Computed values

- Cd2HgZn3Se3Te3 in P31m: PBEsol density 6.103 g cm⁻³, mean nearest-neighbour (NN) spacing 2.588 angstrom, cell length a 7.390 angstrom, cell length c 7.141 angstrom, average distance from Hg to its 4 nearest neighbors 2.729 angstrom, average distance from Cd to its 4 nearest neighbors 2.713 angstrom
- Ta2NbC3(001) surface in Immm, 9.4 Å slab: PBEsol work function 4.12 eV
- rhombohedral Sb(0001) surface, 11.1 Å slab: LDA (remark: doubtful) density of states within about 0.2 eV of the Fermi energy 0.079 states/eV per atom
- K4Na2MnCl8 in I4/mmm: HSE06 maximum atom-resolved spin moment 4.482 μ_B
- Ag2VAlO4 in P-3m1, neutral O interstitial, 32-atom cell, from the pure elements: PBE E_form -0.01 eV
- ordered Ba0.5Sr0.5Pb3 in Fm-3m: WC density of states within about 0.4 eV of the Fermi energy 0.453 states/eV per atom
- rutile GeO2 in P42/mnm, (100) surface, 11.1 Å film: HSE06@PBE conduction band minimum below the vacuum level 5.95 eV
- Li3Ga2(0001) surface in R-3m, 13.8 Å slab: LDA density of states within about 0.2 eV of the Fermi energy 0.404 states/eV per atom
- SnF2(001) surface in P41212, 15.0 Å slab: PBE0@PBE ionization potential (IP) 6.86 eV
- Ag in Fm-3m, neutral C at an interstitial site (C_i), simulation box of 27 atoms: r2SCAN (remark: doubtful) density of states within about 0.4 eV of the Fermi energy 0.305 states/eV per atom
- GaN, thin film exposing the (001) face, about 8 Å thick, with titanium in place of the outermost gallium: PBEsol mean nearest-neighbour (NN) spacing 2.105 angstrom, separation of the outermost nuclei along the surface normal 6.501 angstrom, substituent–host NN distance in the slab 2.098 angstrom
- LiMg2Pt in Fm-3m, neutral Pt monovacancy (V_Pt), relative to the pure elements, supercell of 32 atoms: r2SCAN E_form 3.10 eV